Simulation summary

ordered BeS0.5Se0.5 (space group #115), +2% isotropic strain within the (100) plane by PBEsol0 -> computed minimum direct energy gap 4.189 eV
ordered Sn0.25Ge1.75C (space group #156) by LAK -> near-Fermi-level density of states (DOS, window half-width ≈ 0.4 eV) 0.128 states/eV per atom
Ga2 Li2 Se3 Te1 (space group #5) by PET-OMat-S (machine-learned potential) -> bulk modulus B 33 GPa
TiRhAs (titanium rhodium arsenide) (space group #216) by DFT (PBEsol) -> static dielectric constant 26.2
Zr2RhAu intermetallic (space group #123) by PBEsol+SOC -> near-Fermi-level density of states (DOS, window half-width ≈ 0.2 eV) 0.957 states/eV per atom, mean Fermi velocity ⟨vF⟩ 4.618 10⁵ m/s
O6 Se1 Te1 (space group #148), +2.4% [0001] uniaxial strain, lateral dimensions fixed by hybrid DFT (HSE06) -> computed minimum direct energy gap 2.347 eV
TiSi2-type RuAl2, (001) biaxial strain, ε∥ = -3%, ε⊥ = 0 by DFT (r2SCAN) -> wavenumber of the lowest-lying optical phonon at the Brillouin zone centre (negative if imaginary) 145.9 cm⁻¹
Sc2Si (space group P63/mmc) by SevenNet-l3i5 (machine-learned potential) -> wavenumber of the lowest-lying optical phonon at the Brillouin zone centre (negative if imaginary) 121.7 cm⁻¹
RbTlPdF3Br (space group Pm), -2% biaxial strain in the (001) plane by DFT (PBEsol) -> wavenumber of the lowest-lying optical phonon at the Brillouin zone centre (negative if imaginary) 36.60 cm⁻¹
AgCs2GaF6 (space group P-3m1) by DFT (PBEsol) -> bulk modulus B 15 GPa
Ba3Ti2S6 (barium titanium sulfide) (space group #139) by PET-OMat-S (machine-learned potential) -> formation energy from the elements -1.74 eV per atom
Mg2SnGeO6 (space group C2/m) by DFT (r2SCAN) -> mean distance d_avg of the 6 nearest atoms from the Sn site 2.060 angstrom
Ru2Si (ruthenium silicide) (space group #225) by DFT (PBEsol) -> formation energy from the elements -0.10 eV per atom
TiTe3 (space group P21/m), at 4 GPa by rVV10 (remark: without LO-TO splitting) -> highest Γ-point phonon frequency 256 cm⁻¹
Cs2SnHgBr6 (cesium tin mercury bromide) (space group #148), +3.6% isotropic strain within the (0001) plane by DFT (PBEsol) -> mean atomic volume 36.6 Å3/atom
Rb2InGaH4 (rubidium indium gallium hydride) (space group #38), fixed K2InGaH4 cell by DFT (r2SCAN) -> static dielectric constant 7.6